First-principles data

Compound; Symmetry; Method; Result
Ca3Ag3SiP2; P-62m; DFT (r2SCAN); "plasma frequency 2.79 eV; rms Fermi velocity 5.12 ×10⁵ m/s; resistivity times mean free path 34.9 ×10⁻¹⁶ Ω m²; lowest plasma frequency 2.13 eV; highest plasma frequency 3.79 eV; resistivity times mean free path along best axis 20.9 ×10⁻¹⁶ Ω m²"
RaAgF6; R-3m; DFT (r2SCAN); "colour CIELAB (L*) 46; colour CIELAB (a*) -1; colour CIELAB (b*) -7; colour CIELAB (C*) 7"
LiV2O2F3; Cc; r2SCAN+U; distance to the next valence band of its spin 0.00 eV
AgAu3ZnGa; P2_1/m; DFT (r2SCAN); "nearest neighbours (Au–Ga) 2.69 Å; nearest neighbours (Au–Zn) 2.69 Å; nearest neighbours (Ag–Ga) 2.74 Å"